lithium nickel oxide (space group I4_1/amd, no. 141) by r2SCAN+U (remark: the crystal is unstable) => energy required to liberate one O2 molecule 1.64 eV per molecule
MnFr4O4F (space group P2_1/m, no. 11) by r2SCAN+U (remark: the crystal is unstable) => energy required to liberate one O2 molecule 5.01 eV per molecule
lithium orthoplumbate (space group Cmcm, no. 63) by DFT-r2SCAN => energy required to liberate one O2 molecule 2.34 eV per molecule, first-step weight loss due to O2 release 2.7 %
Li5IO6 (space group C2/m, no. 12) by DFT-r2SCAN => energy required to liberate one O2 molecule 2.77 eV per molecule, first-step weight loss due to O2 release 24.8 %
double perovskite IrLuBa2O6 by DFT-r2SCAN => energy required to liberate one O2 molecule 4.41 eV per molecule, first-step weight loss due to O2 release 5.4 %
Ba2TlSbO6 (space group Fm-3m, no. 225) by DFT-r2SCAN (remark: the crystal is unstable) => energy required to liberate one O2 molecule 2.87 eV per molecule
NbLuBa2O6 (space group Fm-3m, no. 225) by DFT-r2SCAN => energy required to liberate one O2 molecule 10.60 eV per molecule, first-step weight loss due to O2 release 6.3 %
PuScBa2O6 (space group Fm-3m, no. 225) by DFT-r2SCAN => energy required to liberate one O2 molecule 6.13 eV per molecule, first-step weight loss due to O2 release 1.2 %
CrLiRbO4 (space group P31c, no. 159) by DFT-r2SCAN => energy required to liberate one O2 molecule 2.93 eV per molecule, first-step weight loss due to O2 release 3.8 %
Rb5IO6 (space group C2/m, no. 12) by DFT-r2SCAN => energy required to liberate one O2 molecule 2.76 eV per molecule, first-step weight loss due to O2 release 9.8 %
strontium zirconate (space group R-3c, no. 167) by DFT-r2SCAN => energy required to liberate one O2 molecule 11.92 eV per molecule, first-step weight loss due to O2 release 18.8 %
Ra3CoO5 (space group I4/mcm) by r2SCAN+U => energy required to liberate one O2 molecule 4.25 eV per molecule, first-step weight loss due to O2 release 2.0 %
Cs2NdBiO5 (space group Imma) by DFT-r2SCAN (remark: the crystal is unstable) => energy required to liberate one O2 molecule -5.23 eV per molecule
Fe2Li3Na5O10 (space group P-1, no. 2) by r2SCAN+U (remark: the crystal is unstable) => energy required to liberate one O2 molecule -0.67 eV per molecule
TlRbO2 (space group R-3m, no. 166) by DFT-r2SCAN => energy required to liberate one O2 molecule 2.49 eV per molecule, first-step weight loss due to O2 release 5.0 %
K3VO8C (space group Cm, no. 8) by DFT-r2SCAN (remark: the crystal is unstable) => energy required to liberate one O2 molecule -0.67 eV per molecule